α-Al2O3 in R-3c, Os on Al's site, charge +2, spin 3/2, about C3 symmetry, nucleus: Al with 6 O at 1.84 to 1.96 Å, 3.33 Å from the atom with the most spin, mean of 3 alike
functional: PBEsol on HSE06 geometries
remark: the isotropic part lacks core polarization
a_iso(²⁷Al): 4.36 MHz
²⁷Al anisotropic hyperfine constant b (A∥ = a + 2b): 0.90 MHz

clean (010)-oriented NiSi surface (Pnma convention, b shorter than a and c), I atom (bonded to Hf, and to Si of the surface) of intact adsorbed HfI4, adsorption density 0.89 nm⁻²
functional: PBEsol ΔSCF on r2SCAN+rVV10 geometries
remark: not checked against measurements; the thin slab distorts; the surface is metastable, as it has a lower form; partly dissociated, with a bond stretched by over 18%; at best metastable, as a reacted form is lower
I 3d5/2 BE shift (after adding the work function of the surface without adsorbates, reference: I attached to Hf in HfI4 vapor): -2.06 eV

GaN(10-10) passivated by one NH2 on each outermost Ga and one H on each outermost N, after replacing 4.1 NH2 per nm² by Cl, reaction NH2(surface) + HCl(g) → Cl(surface) + NH3(g), lateral cell area of 0.99 nm²
functional: HSE06//r2SCAN+rVV10
remark: not checked against measurements
ΔE_r averaged over coverage from 0 to this value: -1.04 eV
mean reaction energy between 2.0 nm⁻² and this coverage: -0.93 eV

Cu in Fm-3m, cleavage along a (111) plane doped with Bi at Cu sites, 2.01 Bi atoms/nm² (1 per 9 primitive surface cells), charge-neutral supercell, cleaved between atomic layers 2.06 Å apart, Bi on the relaxed cleavage surface
functional: DFT-r2SCAN
E_vac − E_F (of the face with Bi): 4.46 eV

an N dangling bond (backed by two Si) with S in place of the N near the interface of SiO2 on Si3N4, 4.4 Å into the amorphous Si3N4 from interface 1
functional: DFT-r2SCAN
remark: one site in one model; one charge is only metastable; the glass itself may hold the carrier; the same calculation in HSE06 missed its lab check
ε(+2/+1) − E_VBM, a-Si3N4: -0.43 eV
ε(+2/0) − E_VBM, a-Si3N4: -0.37 eV
ε(+1/0) − E_VBM, a-Si3N4: -0.31 eV

3C-GaP, V_P–N_P complex, charge 0, spin 1/2, about C1 symmetry, nucleus: P with 4 Ga at 2.35 to 2.45 Å, 2.45 Å from the atom with the most spin
functional: DFT-HSE06
remark: this charge is never the stable one; the isotropic part lacks core polarization
³¹P HFC A_xx (principal value of smallest magnitude): 135 MHz
median-magnitude eigenvalue of A(³¹P): 138 MHz
³¹P HFC A_zz (principal value of largest magnitude): 190 MHz

CH3 on the Si-terminated (111) surface of CoSi2 precovered with 9.9 Cl/nm², simulation cell of 1.12 nm² in the surface plane
functional: r2SCAN+rVV10//rev-vdW-DF2
remark: the same calculation in rev-vdW-DF2 missed its lab check on clean surfaces; the surface itself rearranges; the layer rearranges into a higher form than its reference, and a lower one may exist; an adsorbed state may be short-lived; the layer has a lower arrangement that the search missed; may include a further rebuilding of the surface
surface binding energy of the adsorbate, E_b (negative if bound): -1.02 eV
coverage-induced change in adsorption energy from the clean surface (positive if weaker): 1.32 eV

AlN in P63mc, cleavage along a (10-10) plane doped with Se at N sites, wurtzite phase, Se areal density 1.62 nm⁻², i.e. 1 per 4 in-plane primitive cells, no net charge, cleavage between atomic layers separated by 1.79 Å, mixed Al/N termination on each side
functional: PBEsol on rescaled r2SCAN geometries
remark: not checked against measurements; may depend on the slab's thickness
E_seg per Se atom (bulk → relaxed cleavage surface, negative values weaken cohesion): -5.05 eV
relative change in relaxed work of separation with respect to the pure crystal: -27.8 %
ideal work of separation to form two relaxed surfaces: 3.39 J/m2